First-principles data

| Formula | Symmetry | Case | Functional | Volume [Å³ per atom] |
|---|---|---|---|---|
| Zn6TeS5 | P31m, no. 157 | - | GGA-PBEsol | 20.5 |
| Sr2CuO2I | R-3m, no. 166 | - | PET-MAD-S 1.6 (machine-learned potential) | 23.9 |
| Ta2CrCo | P4/mmm, no. 123 | - | OFR2 | 14.1 |
| Sn3WN6 | Cmc21, no. 36 | - | r²SCAN | 12.8 |
| Sc4TeS2 | Cmcm | +0.5% biaxial strain in the (010) plane | r²SCAN | 20.6 |
| La3CuPbS7 | P63, no. 173 | - | r²SCAN | 24.1 |
| Zr3InN | Pm-3m | -3% uniaxial strain along [001] | BEEF-vdW | 18.5 |
| CaNi3SiGe3O12 | R-3, no. 148 | - | HSE | 9.2 |